| formula | system | theory | remark | desorption energy of the gaseous product [eV] |
|---|---|---|---|---|
| (0001)-oriented α-quartz (SiO2) with surface fluorine at an areal density of 9.7 atoms/nm² | etch step (*O)2SiF2 + HF(g) + NH3(g) → (*O)SiF3 + *OH + NH3(g) (HF breaking the Si-O back bond, with NH3 as the proton's relay), A_cell = 1.44 nm² | rev-vdW-DF2//r²SCAN+rVV10 | not checked against measurements; a better way to the gas may need less | 0.70 |
| β-Si3N4(0001) with 6.0 NH2 and 6.0 NH per nm² | etch step (*N)2(*NH)Si(OH) + H2O(g) + H2O(g) → (*N)(*NH)Si(OH)2 + *NH + H2O(g) (H2O breaking the Si-N back bond (to *N), with a second H2O as the proton's relay), 1.50 nm² cell | HSE06-D3(BJ)//r²SCAN+rVV10 with a ωB97M-V cluster correction | not checked against measurements; a better way to the gas may need less | 0.32 |